Calculated properties

1. CdSnAsSb [Cc, no. 9], -2% axial strain in the [001] direction: r²SCAN longest As–neighbour distance in the first coordination sphere 2.664 Å, mean transverse strain ε_trans 0.575 %
2. MgNiO2 [P4/mmm]: rev-vdW-DF2 N(E) within ~0.4 eV of EF 0.451 states/eV per atom, spin polarization ratio near the Fermi energy -8.27 %, largest atomic spin magnetic moment 0.298 μ_B
3. magnesium sulfide [P6_3mc, no. 186], initial structure: P63mc: PET-OMAD-S (machine-learned potential) ΔHf -1.4 eV/atom [observed: MgS (Fm-3m): formation enthalpy = -346 kJ/mol, or -1.793 eV/atom (298.15 K)]
4. C2H12B2N2 [P2_1/c, no. 14]: HSE06+D3(BJ) (remark: doubtful: it includes the strain energy of another functional's geometry) ΔHf -0.3 eV/atom